Simulation summary

NbMoSe4 [P-6m2]; DFT-LDA (remark: doubtful: it includes the strain energy of another functional's geometry); formation enthalpy: -0.80 eV per atom
rock-salt lithium bromide [Fm-3m]; HSE06@PBE; calculated E_gap: 6.16 eV [experiment: band gap 7.9 eV]